Simulation summary

Q: What does r2SCAN give for a sheet of SnBiSbTe4 (remark: doubtful)?
A: The IP is 5.17 eV.

Q: What does PBE give for a sheet of Pb2Sn2I7Br (in-plane εxx = εyy = +1%) (remark: doubtful)?
A: The IP is 6.18 eV.

Q: What does PBEsol give for a sheet of BiSbTe3 (in-plane εxx = εyy = +0.5%)?
A: The IP is 5.18 eV.

Q: What does PBEsol give for a sheet of CrSnTe3?
A: The IP is 4.83 eV.

Q: What does PBEsol give for a sheet of ordered W0.5Mo0.5Se2?
A: The IP is 5.05 eV.

Q: What does r2SCAN give for a sheet of NbSeI2?
A: The IP is 5.44 eV.

Task: estimate the PBE result for a sheet of Hf2ZrSe6.
Answer: IP 5.45 eV

Task: estimate the PBEsol result for a sheet of GaTe (in-plane εxx = εyy = +1%).
Answer: IP 5.32 eV

Task: estimate the PBEsol result for a sheet of BAs.
Answer: IP 4.97 eV

Task: estimate the LDA result for a sheet of GaS.
Answer: IP 5.97 eV

Q: What does revPBE give for a sheet of CoCl2?
A: The IP is 6.02 eV.

Task: estimate the PBE result for a sheet of MnBi2Te4 (in-plane εxx = εyy = +3%).
Answer: IP 5.02 eV

Task: estimate the BLYP result for a sheet of WAsBr (in-plane εxx = εyy = +1%) (remark: doubtful).
Answer: IP 5.41 eV

Task: estimate the BLYP result for a sheet of In5GaSe6 (in-plane εxx = εyy = +1%) (remark: doubtful).
Answer: IP 5.62 eV

Task: estimate the rSCAN result for a sheet of PbO (uniaxially strained in-plane by -1.5%, normal to a shortest lattice vector).
Answer: IP 4.81 eV

Task: estimate the RPBE result for a sheet of HfZrS2Se2.
Answer: IP 5.74 eV